DFT results

r²SCAN+rVV10 predicts that the reaction Mn(NMe2)2* → Mn vacancy + Mn(NMe2)2(g) at a top Mn atom (originally bonded to 5 Cl) on MnCl2(10-14) facet (1.58 nm² cell) (remark: not checked against measurements) has an etch product desorption energy of 3.35 eV. HSE predicts that a platinum dopant on a zinc site (Pt_Zn) in zincite (zinc oxide) (net spin 1 μB at charge +1 and 0 μB at charge 0) (remark: the spin is unsure) has a donor level (1+/0) above E_v of 1.83 eV and a donor level (1+/0) below E_c of 0.71 eV. RPBE//r²SCAN+rVV10 predicts that the reaction In(CH3)3(g) → In(CH3)2* + CH3* (dissociative adsorption; In(CH3)2 goes to the Si rest atom and CH3 to the Si adatom) at an adatom and the nearest rest atom (bare Si and bare Si) on clean silicon (111) surface with a 2×2 array of adatoms (1.54 nm² cell) (remark: not checked against measurements) has an adsorption energy before reaction (negative if bound) of -0.20 eV and an E(product) − E(separated reactants) of -1.88 eV. PBE0-D3(BJ) on r²SCAN+rVV10 geometries predicts that the reaction Si-Si + NH3 → Si-NH2 + H-Si of one molecule with one Si-Si bond in silicon-rich amorphous SiN:H network in which H makes up 13% of the atoms (Si52N56H16 cell) (at one 2.34 Å bond picked as typical, with the attacked Si bonded to 3 N and 1 Si, and the leaving Si to 2 N and 2 Si at angles of 98°, 118° and 121° to the bond) (remark: not checked against measurements; the glass is a bond-switching model; other bonds change too) has an energy of the molecular precursor state relative to the gas-phase molecule plus the empty glass of 0.88 eV.